{"compound": "AgW2O2F9", "space_group": "P2/c, No. 13", "method": "r²SCAN+rVV10", "electron effective mass m* [m_e]": 12.00}
{"compound": "CmBr2F", "space_group": "R3m", "method": "r²SCAN+rVV10", "magnitude of the Cm spin magnetic moment with spin-orbit coupling [μ_B]": 6.28, "total spin magnetic moment with spin-orbit coupling [μB per formula unit]": 6.84}
{"compound": "antiperovskite Yb3SnO", "method": "DFT (r2SCAN)", "optical reflectivity R at 450 nm [%]": 42, "optical reflectivity R at 550 nm [%]": 38, "optical reflectivity R at 633 nm [%]": 38, "optical reflectivity R at 650 nm [%]": 39}
{"compound": "Y4Se2S", "space_group": "R-3m, No. 166", "method": "r²SCAN+rVV10", "log-log slope of magnetic moment versus volume": -1.15, "modulus of hydrostatic compression [GPa]": 75.0}
{"compound": "V6PdAl", "space_group": "Pm-3, No. 200", "method": "DFT (r2SCAN)", "remark": "With all its spins parallel, the crystal lies 8.0 meV per spin above this order in r2SCAN, which is far less than in the model. So its spins don't follow the model, and none of these values can be relied on", "avg. spin mag. moment per V (own + induced) [μ_B]": 0.97}
{"compound": "Mg6Pd2Zn", "space_group": "P-3m1, No. 164", "method": "DFT (r2SCAN)", "Im ε_inter at ħω = 3 eV": 6.3, "Im ε_inter at ħω = 5 eV": 2.9}
{"compound": "Hf4Zn3In", "space_group": "Pmmm, No. 47", "method": "DFT (r2SCAN)", "minimum hafnium–zinc bond distance d_min [Å]": 2.87, "minimum hafnium–indium bond distance d_min [Å]": 2.94}
{"compound": "Ba2Ag", "space_group": "C2/m, No. 12", "method": "DFT (r2SCAN)", "atomic volume [A^3/atom]": 46.3}
{"compound": "FrAgF4", "space_group": "Immm, No. 71", "method": "DFT (r2SCAN)", "electron effective mass for density of states calculations [m_e]": 11, "Nc at 300 K [cm⁻³]": 9.3e+20, "CB1–CB2 separation [eV]": 0.14, "effective mass of holes [m_e]": 3.7, "hole DOS mass mdh [m_e]": 6.1, "300 K effective density of valence-band states NV [cm⁻³]": 3.8e+20}
{"compound": "V4GaSnN2", "space_group": "P-6m2, No. 187", "method": "DFT (r2SCAN)", "bulk modulus B0 [GPa]": 122}
{"compound": "Co3Rh2", "space_group": "Immm, No. 71", "method": "DFT (r2SCAN)", "Co 3d orbital occupancy per atom": 7.6, "band center ε_3d − EF of occupied Co states [eV]": -2.98, "Rh 4d orbital occupancy per atom": 8.4, "band center ε_4d − EF of occupied Rh states [eV]": -3.05}
{"compound": "Sr2MgSnS5", "space_group": "Cmc21", "method": "DFT (r2SCAN)", "mean atoms-in-molecules (AIM) basin volume for Sr [Å3]": 18.8, "mean atoms-in-molecules (AIM) basin volume for Mg [Å3]": 6.2, "mean atoms-in-molecules (AIM) basin volume for Sn [Å3]": 17.4, "mean atoms-in-molecules (AIM) basin volume for S [Å3]": 31.1}
{"compound": "YInBr6", "space_group": "C2", "method": "r²SCAN+rVV10", "in-plane effective electron mass m*e,∥ [m_e]": 0.88, "electron effective mass for density of states calculations [m_e]": 0.91, "Nc at 300 K [cm⁻³]": 2.2e+19, "CB1–CB2 separation [eV]": 1.73, "effective mass of holes [m_e]": 2.1, "in-plane hole mass [m_e]": 3.5}
{"compound": "K6Po2O", "space_group": "P-3m1, No. 164", "method": "r²SCAN with spin–orbit coupling", "spin splitting ΔEVB [meV]": 0.00, "coefficient α of the SOC-induced valence-band spin splitting [eV Å]": 0.00, "energy separation of the spin-split conduction bands [meV]": 0.00, "conduction-band spin-splitting coefficient α [eV Å]": 0.00}
{"compound": "Mg3Cu2", "space_group": "P-3m1", "method": "DFT (r2SCAN)", "EFG Vzz (Cu) [×10²¹ V/m²]": -0.20, "Cu quadrupolar asymmetry parameter ηQ": 0.00, "modulus of the copper nuclear quadrupole coupling e²Qq/h [MHz]": 1.05, "highest nuclear quadrupole resonance frequency of copper [MHz]": 0.525}
{"compound": "CaFe2(PO4)2(OH)", "space_group": "Pbam", "method": "hybrid DFT (HSE06)", "calculated band-gap energy [eV]": 1.11}